1. PdNiGeSi [Pm]: DFT (PBE) average nearest-neighbor distance around Pd (CN = 5) 2.531 angstrom